aqueous [NbOF<sub>3</sub>(OH)<sub>2</sub>]²⁻ ion, octahedral structure, 2S + 1 = 1 by ωB97M-V/SMD//B3LYP-D4 with no outer waters -> minimum niobium–fluorine Wiberg bond index 0.37, largest Nb–F Wiberg bond order 0.52, niobium–oxo Wiberg bond order (WBO) 1.68, Nb-OH bond order (Wiberg) 0.71